Simulation summary

With DFT (r2SCAN), we obtain for Pt2Y4N (space group Pbam) a formation enthalpy of -1.19 eV/atom.
Calculations on AlCaGeN3 (space group P21) with hybrid DFT (HSE06) yield a calculated bandgap energy of 4.68 eV.
With r2SCAN+rVV10, we obtain for In2GeTe6 (space group C2/c) a K0 of 16 GPa.
With DFT (r2SCAN), we obtain for AlMn2Si (space group I4/mmm) a ρ_calc of 5.32 g cm⁻³, an energy relative to competing phases of 33 meV per atom, a crystal binding energy relative to isolated atoms of 3.99 eV/atom and a DOS at the Fermi level of 0.62 per eV per atom.
Calculations on Cu2BaO4 (space group Cmmm) with r2SCAN+rVV10 yield a volume per atom of 15.3 Å³ per atom.
Calculations on BiLiSI2 (space group P3m1) with r2SCAN+D4 yield a net magnetization of 0.00 μB/atom.
Calculations on PaHoO4 (space group I41/amd) with DD-r2SCANH (remark: 4f levels left out) yield a minimum direct energy gap less the fundamental gap with the dielectric-dependent hybrid DD-r²SCANH of 0.22 eV.
With DFT (r2SCAN), we obtain for the PtIrMo2 (001) surface (space group Pmma) a workfunction of 5.09 eV.